DFT results

crystal & space group & case & method & remark & result \\
\hline
GaAs & F-43m & Fe on Ga's site at the As core of the 30° Shockley partial, Burgers vector 1/6⟨112⟩, line along ⟨110⟩, glide plane (111), core structure: glide set, with its core atoms paired along the line, one defect per 16.0 Å of line & DFT-r2SCAN & not checked against measurements; includes the potential of a charged line, which depends on the cell & transition level above the bulk valence band (0/-1, at the core) 0.19 eV \\
elemental silicon & #227 & substitutional Au on the Si site at the interstitial-type Frank partial dislocation, Burgers vector 1/3⟨111⟩, line along ⟨110⟩, fault plane (111), core structure: 5/7 ring, with every atom fourfold, one defect per 15.4 Å of line & DFT-r2SCAN & not checked against measurements & transition level above the bulk valence band (+1/0, in the bulk) 0.14 eV; transition level above the bulk valence band (0/-1, in the bulk) 0.50 eV \\
carborundum & #186 & B on C's site at the Si core of the Frank partial of vacancy type, 4H polytype, b = 1/4[0001], line direction ⟨11-20⟩, fault plane (0001), lowest-energy core found, one defect every 12.3 Å along the line & DFT-r2SCAN & not checked against measurements & transition level above the bulk valence band (0/-1, at the core) 0.66 eV; transition level above the bulk valence band (0/-1, in the bulk) 0.35 eV \\
GaN & P63mc & H on N's site at the perfect basal screw dislocation, Burgers vector 1/3⟨11-20⟩, line along ⟨11-20⟩, core structure: shuffle set, in the middle of a six-membered ring, one defect per 12.7 Å of line & DFT-r2SCAN & not checked against measurements & transition level above the bulk valence band (+2/0, at the core) 1.23 eV; transition level above the bulk valence band (+2/0, in the bulk) 1.71 eV \\